r2SCAN meta-GGA gives Cu₃In₉Se₁₄ (space group P1) a modulus of rigidity of 15 GPa and an elastic modulus of 38 GPa. DFT (PBEsol) predicts that RuPt (space group P-6m2) has a net magnetization of 0.00 μ_B/atom. a fit to the RPA's screening (on r2SCAN's bands) gives Ba₆ThO₈ (space group Fm-3m) a screening parameter of 1.31 Å⁻¹. r2SCAN+rVV10 gives NaBi₃S₄ (space group C2/m) a plasma energy along the a direction of 2.71 eV, a plasma frequency along the b axis of 5.66 eV, an unscreened plasma frequency along c of 3.16 eV and a max. eigenvalue of the ωp tensor of 5.66 eV. r2SCAN meta-GGA gives the BiSc₅Se₄(011) surface (space group Immm) a surface energy of 0.65 J m-2. r2SCAN meta-GGA predicts that Re8OsIr (space group Amm2) has a bulk elastic modulus of 396 GPa. r2SCAN meta-GGA gives CaMg₂Rh (space group Pnma) a mean imaginary relative permittivity ε″ due to interband transitions in the 800–2500 nm range of 36.8, an average C_abs/V of a small sphere in water (λ = 700–1350 nm) of 5.8 μm² per μm³ and an average C_abs/V of a small sphere in water (λ = 400–700 nm) of 25.3 μm² per μm³. r2SCAN+rVV10 predicts that the NaCu₅S₃(11-20) surface (space group P6₃22) has a surface energy of 0.70 J m-2. r2SCAN+rVV10 predicts that the Tm₃S₄(001) surface (space group C2/m) has a surface energy of 0.77 J m-2. r2SCAN meta-GGA gives VBO₄ (space group I4₁/amd) a net magnetization of 0.00 μ_B/atom. r2SCAN meta-GGA predicts that Mn₄GeSi₃ (space group R3) has a frequency of the lowest Γ-point optical mode of 159 cm^-1 and a highest Γ-point phonon frequency without LO–TO splitting of 429 cm^-1. r2SCAN meta-GGA predicts that Pd2Cu11Zn7 (space group P4/mmm) has a net magnetization of 0.00 μ_B/atom. r2SCAN meta-GGA gives ScZr₃MoTc₇ (space group Cm) a modulus of rigidity of 37 GPa and an elastic modulus of 105 GPa. DFT (PBEsol) gives the (051) surface of Li2In3Ge3 (space group Imm2) a surface energy of 0.70 J m-2. AMSET without the carriers' screening of phonons (r2SCAN's bands fitted to HSE06's, with spin-orbit coupling) gives Te5S (space group C2) (temperature: 300, bands: hse06, carriers: electrons, doping: 19) a Seebeck coefficient calculated with AMSET at 300 K and an electron concentration of 10¹⁹ cm⁻³ of -174 μV/K, a peak n-type thermoelectric power factor S²σ at 300 K from AMSET of 15.3 μW/(cm K²), a maximum n-type power factor along the best axis at 300 K (AMSET) of 17.7 μW/(cm K²), an AMSET n-type PF_best/PF_worst at 300 K and the optimal doping for the best axis of 1.5 and a ZT at optimal n-type doping (T = 300 K, assumed κL) of 0.33. r2SCAN meta-GGA gives RuB₂ (space group R-3m) (spin-orbit: if heavy) an ωln of 25.9 meV, a clean-limit London penetration depth (r2SCAN, with any spin-orbit correction) of 55 nm, a r2SCAN superconducting coherence length in the clean limit, including any spin-orbit correction of 15 nm, a r2SCAN Fermi-surface spread of the superconducting gap Δk, including any spin-orbit correction of 98 % and a λ⟨ω²⟩ (r2SCAN, with any SOC correction) of 1695 meV². r2SCAN meta-GGA predicts that Ag2Cd2GaAsSe6 (space group Cm) has a net magnetization of 0.00 μ_B/atom. r2SCAN+U predicts that Na₁₀Cu₅Ti₄GeO₂₀ (space group C2/m) has a formation energy from the elements of -2.07 eV per atom. Boltzmann equation in the hybrid HSE06 gives anatase TiO₂ (temperature: 300) a mean phonon thermal conductivity at 300 K from Boltzmann transport with the HSE06 hybrid functional of 10.31 W/mK, a lattice thermal conductivity along the least conductive direction at 300 K (BTE, HSE06) of 6.31 W/mK, a HSE06 Boltzmann-transport lattice thermal conductivity anisotropy (highest/lowest direction) at 300 K of 1.95, an average phonon linewidth as a percentage of frequency at 300 K from a BTE calculation at the HSE06 level of 3.74 % and a ratio of coherences' conductivity κC to total lattice thermal conductivity at 300 K (Boltzmann equation, HSE06) of 6.15 %. In the lab, TiO2 (anatase, I41/amd) shows a thermal conductivity of 5.7 W/(m K) (300 nm polycrystalline sputtered film, through-thickness, electrical conductivity below 3 S/m, pulsed light heating thermoreflectance). DFT (PBEsol) gives Sc₄AsSe₃ (space group I4/mmm) an electron-phonon resistivity at 300 K of 26.6 uOhm cm. r2SCAN meta-GGA predicts that Sc₅MgB₄N₄ (space group R-3m) has a formation energy from the elements of -1.41 eV per atom. DFT (PBEsol) gives CaMnAlF₇ (space group P2/m) a bulk elastic modulus of 65 GPa. HSE06 hybrid DFT gives wülfingite (Zn(OH)₂) a m*_DOS,e (HSE06) of 0.45 m_e, a Nv*K* (electrons, HSE06) of 1, a smallest principal electron effective mass (HSE06) of 0.44 m_e, an effective mass m* of electrons along the axis of largest mass from the HSE06 hybrid functional of 0.46 m_e, a smallest HSE06 direct gap between the first and second conduction bands near the band edge of 2.39 eV and an assured electron complexity factor (HSE06) of 1. r2SCAN+rVV10 predicts that AgInSe₂ (space group R3m) has a modulus of rigidity of 11 GPa and an elastic modulus of 32 GPa.